Calculated properties

(100)-oriented PtCu₂ surface (I4/mmm, #139), slab thickness = 4.1 Å by MACE-MPA-0 (machine-learned potential) (remark: doubtful: the cell's symmetry or starting geometry may have kept it from a lower structure) → surface formation energy 1.63 J m-2
Ga2O3, (100) film, about 12 Å thick by DFT (PBEsol) → lattice parameter a 3.050 Å, b-axis lattice constant 5.814 Å, mean nearest-neighbor separation 1.867 Å, z_max − z_min of the atomic positions 10.05 Å